{"formula": "Sr7CaZr8O24", "sg": "Pm-3m", "xc": "DFT (PBE)", "volume [Å³ per atom]": 14.5}
{"formula": "CdHgS2", "sg": "P3m1", "case": "+0.8% biaxial strain in the (10-10) plane", "xc": "DFT-LDA", "calculated band gap [eV]": 0.28}